First-principles data

With rev-vdW-DF2, we obtain for a sheet of GeC an E_vac − E_VBM of 4.99 eV.
With DFT-PBE, we obtain for ordered SnTe0.25S0.25Se0.5 (P4/mmm, no. 123) (1:1 superlattice) a c-axis lattice parameter of 12.17 Å.
With DFT (LDA), we obtain for a sheet of MnS2 (two layers, parallel, S over S) a DOS near EF (about ±0.2 eV) of 0.491 states/eV per atom, a spin polarization near the Fermi level of -20.77 % and a highest spin magnetic moment among all atomic sites of 2.622 Bohr magnetons.
Calculations on a sheet of iron iodide FeI2 (bilayer, parallel stacking, I above subsurface I) with rev-vdW-DF2 yield a work function of 5.15 eV.
Calculations on PbSi2Ge3 (Imm2) with DFT-PBEsol yield an E_form of 0.14 eV per atom.
With hybrid DFT (HSE06), we obtain for SnSTe (P3m1) a calculated band gap of 0.00 eV.
With optB86b-vdW, we obtain for intermetallic PdCo4 (C2/m, no. 12) a DOS near EF (about ±0.4 eV) of 1.092 states/eV per atom, a spin polarization near the Fermi level of -63.84 % and a highest spin magnetic moment among all atomic sites of 1.691 Bohr magnetons.
With PBE+D3(BJ), we obtain for a sheet of InGaS2 (two layers, turned 180°, S over S) a calculated band gap of 1.56 eV.
Calculations on a sheet of vanadium sulfide VS2 (bilayer, one layer rotated by 180°, S at the hollow site) with DFT (LDA) (remark: doubtful) yield a work function of 6.31 eV.
With PW91, we obtain for Fe2Co2PdPtNi2 (Pmmm) (1 + 1 superlattice) a DOS near EF (about ±0.4 eV) of 0.791 states/eV per atom, a spin polarization near the Fermi level of -46.78 % and a highest spin magnetic moment among all atomic sites of 2.884 Bohr magnetons.
With DFT (LDA), we obtain for a sheet of ZrSSe (bilayer, 180° twist, Se on top of Zr) a binding energy per unit area between the two layers of 0.180 J/m².
Calculations on the niobium titanium germanide NbTiGe2 (Pmmm, no. 47) with DFT-PBEsol yield a DOS near EF (about ±0.4 eV) of 0.580 states/eV per atom.
Calculations on the hafnium tungsten nitride HfWN2 (P-6m2, no. 187) with PET-MAD-S 1.6 (machine-learned potential) yield a bulk modulus K of 285 GPa.
Calculations on the scandium gallium aluminum nitride ScGaAlN3 (I4mm, no. 107) with PET-OMat-S (machine-learned potential) yield a bulk modulus K of 210 GPa.
Calculations on ordered ZnSe0.25S0.25Te0.5 (P3m1, no. 156) (2:2 superlattice) with DFT-PBE yield an orientationally averaged effective hole mass (harmonic average) of 0.224 mₑ.
With optB88-vdW, we obtain for the lanthanum yttrium oxide LaYO3 (P-3m1, no. 164) (2:2 superlattice) a volume per atom of 15.1 Å³/atom.